Calculated properties

Calculations on Al on Si's site next to Pt on Si's site in diamond cubic Si (Fd-3m) (in its lowest form at each charge) with DFT-HSE06 yield a formation energy relative to the unstrained crystal at -1.5% hydrostatic volume strain, charge +1, Fermi energy at the valence band edge of 33 meV, a formation energy relative to the unstrained crystal at +1.5% hydrostatic volume strain, charge +1, Fermi energy at the valence band edge of -33 meV, a ΔE_f at -2% biaxial strain in the (001) plane, lowest-energy defect orientation, q = +1, E_F = E_VBM of 120 meV, a ΔE_f at +2% biaxial strain in the (001) plane, lowest-energy defect orientation, q = +1, E_F = E_VBM of 86 meV, a formation energy at -1% strain under [110] uniaxial stress relative to the unstrained crystal, charge state +1, energetically most favourable orientation, Fermi level at the valence band maximum of 75 meV and a formation energy at +1% strain under [110] uniaxial stress relative to the unstrained crystal, charge state +1, energetically most favourable orientation, Fermi level at the valence band maximum of 15 meV. Calculations on a vacancy–F defect pair (V(Ca)–F(i)) in fluorite CaF2 (lowest formation energy configuration for each q) with DFT-HSE06 (remark: the supercell may bias an open shell's anisotropy; not checked against measurements) yield a formation energy relative to the unstrained crystal at -1.5% hydrostatic volume strain, charge -2, Fermi energy at the valence band edge of 175 meV, a formation energy relative to the unstrained crystal at +1.5% hydrostatic volume strain, charge -2, Fermi energy at the valence band edge of -181 meV, a ΔE_f at -2% biaxial strain in the (001) plane, lowest-energy defect orientation, q = -2, E_F = E_VBM of 186 meV, a ΔE_f at +2% biaxial strain in the (001) plane, lowest-energy defect orientation, q = -2, E_F = E_VBM of -617 meV, a formation energy at -1% strain under [110] uniaxial stress relative to the unstrained crystal, charge state -2, energetically most favourable orientation, Fermi level at the valence band maximum of 11 meV and a formation energy at +1% strain under [110] uniaxial stress relative to the unstrained crystal, charge state -2, energetically most favourable orientation, Fermi level at the valence band maximum of -94 meV. With DFT-HSE06, we obtain for La on Zr's site next to Y on Zr's site in HfZrO4 (Pc) (an ordered alloy, in its lowest form at each charge) (remark: the pair may not be bound; not checked against measurements) a formation energy relative to the unstrained crystal at -1.5% hydrostatic volume strain, charge -2, Fermi energy at the valence band edge of 446 meV, a formation energy relative to the unstrained crystal at +1.5% hydrostatic volume strain, charge -2, Fermi energy at the valence band edge of -423 meV, a strain-induced shift in formation energy under -2% in-plane biaxial strain on (001), q = -2, E_F = E_VBM of 735 meV, a strain-induced shift in formation energy under +2% in-plane biaxial strain on (001), q = -2, E_F = E_VBM of -659 meV, a ΔE_f (q = -2, E_F = E_VBM) at -1% strain under uniaxial stress along [100] of 54 meV and a ΔE_f (q = -2, E_F = E_VBM) at +1% strain under uniaxial stress along [100] of -51 meV. Calculations on a Ga–vacancy defect pair (GaAl–VO) in theta-Al2O3 (C2/m) (lowest formation energy configuration for each q) with DFT-HSE06 (remark: not checked against measurements) yield a formation energy relative to the unstrained crystal at -1.5% hydrostatic volume strain, charge -2, Fermi energy at the valence band edge of 178 meV, a formation energy relative to the unstrained crystal at +1.5% hydrostatic volume strain, charge -2, Fermi energy at the valence band edge of -186 meV, a strain-induced shift in formation energy under -2% in-plane biaxial strain on (001), q = -2, E_F = E_VBM of 201 meV, a strain-induced shift in formation energy under +2% in-plane biaxial strain on (001), q = -2, E_F = E_VBM of -321 meV, a ΔE_f (q = -2, E_F = E_VBM) at -1% strain under uniaxial stress along [100] of 30 meV and a ΔE_f (q = -2, E_F = E_VBM) at +1% strain under uniaxial stress along [100] of -40 meV. With DFT-HSE06, we obtain for a Mg–vacancy defect pair (MgIn–VP) in ZB InP (lowest formation energy configuration for each q) a formation energy relative to the unstrained crystal at -1.5% hydrostatic volume strain, charge +2, Fermi energy at the valence band edge of 141 meV, a formation energy relative to the unstrained crystal at +1.5% hydrostatic volume strain, charge +2, Fermi energy at the valence band edge of -146 meV, a ΔE_f at -2% biaxial strain in the (001) plane, lowest-energy defect orientation, q = +2, E_F = E_VBM of 284 meV, a ΔE_f at +2% biaxial strain in the (001) plane, lowest-energy defect orientation, q = +2, E_F = E_VBM of 39 meV, a formation energy at -1% strain under [110] uniaxial stress relative to the unstrained crystal, charge state +2, energetically most favourable orientation, Fermi level at the valence band maximum of 134 meV and a formation energy at +1% strain under [110] uniaxial stress relative to the unstrained crystal, charge state +2, energetically most favourable orientation, Fermi level at the valence band maximum of 8 meV. With DFT-HSE06, we obtain for a N–vacancy defect pair (NP–VGa) in zinc blende GaP (F-43m) (lowest formation energy configuration for each q) (remark: not checked against measurements) a formation energy relative to the unstrained crystal at -1.5% hydrostatic volume strain, charge -2, Fermi energy at the valence band edge of -206 meV, a formation energy relative to the unstrained crystal at +1.5% hydrostatic volume strain, charge -2, Fermi energy at the valence band edge of 177 meV, a ΔE_f at +2% biaxial strain in the (001) plane, lowest-energy defect orientation, q = -2, E_F = E_VBM of -79 meV, a formation energy at -1% strain under [110] uniaxial stress relative to the unstrained crystal, charge state -2, energetically most favourable orientation, Fermi level at the valence band maximum of -259 meV and a formation energy at +1% strain under [110] uniaxial stress relative to the unstrained crystal, charge state -2, energetically most favourable orientation, Fermi level at the valence band maximum of -42 meV. Calculations on Hf on Y's site next to Si on Y's site in cubic Y2O3 (Ia-3) (in its lowest form at each charge) with DFT-HSE06 (remark: the supercell may bias an open shell's anisotropy; not checked against measurements) yield a formation energy relative to the unstrained crystal at -1.5% hydrostatic volume strain, charge -1, Fermi energy at the valence band edge of -16 meV, a formation energy relative to the unstrained crystal at +1.5% hydrostatic volume strain, charge -1, Fermi energy at the valence band edge of 6 meV, a ΔE_f at -2% biaxial strain in the (001) plane, lowest-energy defect orientation, q = -1, E_F = E_VBM of -224 meV, a ΔE_f at +2% biaxial strain in the (001) plane, lowest-energy defect orientation, q = -1, E_F = E_VBM of -212 meV, a formation energy at -1% strain under [110] uniaxial stress relative to the unstrained crystal, charge state -1, energetically most favourable orientation, Fermi level at the valence band maximum of -107 meV and a formation energy at +1% strain under [110] uniaxial stress relative to the unstrained crystal, charge state -1, energetically most favourable orientation, Fermi level at the valence band maximum of -54 meV. Calculations on a Te–vacancy defect pair (TeAs–VGa) in CuAu-type In0.5Ga0.5As (ordered alloy, lowest-energy configuration for each charge state) with DFT-HSE06 (remark: not checked against measurements) yield a formation energy relative to the unstrained crystal at -1.5% hydrostatic volume strain, charge -2, Fermi energy at the valence band edge of -35 meV, a formation energy relative to the unstrained crystal at +1.5% hydrostatic volume strain, charge -2, Fermi energy at the valence band edge of 20 meV, a strain-induced shift in formation energy under -2% in-plane biaxial strain on (001), q = -2, E_F = E_VBM of -174 meV, a strain-induced shift in formation energy under +2% in-plane biaxial strain on (001), q = -2, E_F = E_VBM of -1 meV, a change in defect formation energy at -1% strain under uniaxial stress along [100] of the tetragonal cell for charge state -2, most favorable orientation, Fermi level at the VBM of -112 meV and a change in defect formation energy at +1% strain under uniaxial stress along [100] of the tetragonal cell for charge state -2, most favorable orientation, Fermi level at the VBM of -48 meV. With DFT-HSE06, we obtain for a C–Ga defect pair (CAs–GaAs) in zinc blende GaAs (lowest formation energy configuration for each q) (remark: the spin is unsure) a formation energy relative to the unstrained crystal at -1.5% hydrostatic volume strain, charge +1, Fermi energy at the valence band edge of -106 meV, a formation energy relative to the unstrained crystal at +1.5% hydrostatic volume strain, charge +1, Fermi energy at the valence band edge of 92 meV, a ΔE_f at +2% biaxial strain in the (001) plane, lowest-energy defect orientation, q = +1, E_F = E_VBM of 200 meV, a formation energy at -1% strain under [110] uniaxial stress relative to the unstrained crystal, charge state +1, energetically most favourable orientation, Fermi level at the valence band maximum of -15 meV and a formation energy at +1% strain under [110] uniaxial stress relative to the unstrained crystal, charge state +1, energetically most favourable orientation, Fermi level at the valence band maximum of 14 meV. Calculations on As on B's site next to As on B's site in cubic BAs (F-43m) (in its lowest form at each charge) with DFT-HSE06 (remark: not checked against measurements) yield a hydrostatic strain-induced shift in formation energy for charge state q = 0 at ΔV/V = -1.5% of 459 meV, a hydrostatic strain-induced shift in formation energy for charge state q = 0 at ΔV/V = +1.5% of -448 meV, a formation energy at -1% strain under [110] uniaxial stress relative to the unstrained crystal, charge state 0, energetically most favourable orientation of 111 meV and a formation energy at +1% strain under [110] uniaxial stress relative to the unstrained crystal, charge state 0, energetically most favourable orientation of -272 meV. With DFT-HSE06, we obtain for a Ba–Nb defect pair (BaHf–NbHf) in monoclinic HfO2 (lowest formation energy configuration for each q) (remark: the supercell may bias an open shell's anisotropy; not checked against measurements) a formation energy relative to the unstrained crystal at -1.5% hydrostatic volume strain, charge -2, Fermi energy at the valence band edge of 338 meV, a formation energy relative to the unstrained crystal at +1.5% hydrostatic volume strain, charge -2, Fermi energy at the valence band edge of -338 meV, a strain-induced shift in formation energy under -2% in-plane biaxial strain on (001), q = -2, E_F = E_VBM of 896 meV, a strain-induced shift in formation energy under +2% in-plane biaxial strain on (001), q = -2, E_F = E_VBM of -807 meV, a ΔE_f (q = -2, E_F = E_VBM) at -1% strain under uniaxial stress along [100] of 183 meV and a ΔE_f (q = -2, E_F = E_VBM) at +1% strain under uniaxial stress along [100] of -196 meV. Calculations on Al on Sn's site next to Sb on Sn's site in rutile SnO2 (P42/mnm) (in its lowest form at each charge) with DFT-HSE06 (remark: not checked against measurements) yield a hydrostatic strain-induced shift in formation energy for charge state q = 0 at ΔV/V = -1.5% of -211 meV, a hydrostatic strain-induced shift in formation energy for charge state q = 0 at ΔV/V = +1.5% of 198 meV, a formation energy at -2% (001) biaxial strain relative to the unstrained crystal, q = 0 of -282 meV, a formation energy at +2% (001) biaxial strain relative to the unstrained crystal, q = 0 of 205 meV, a formation energy at -1% strain under [100] uniaxial stress relative to the unstrained crystal, charge state 0, energetically most favourable orientation of -25 meV and a formation energy at +1% strain under [100] uniaxial stress relative to the unstrained crystal, charge state 0, energetically most favourable orientation of 26 meV.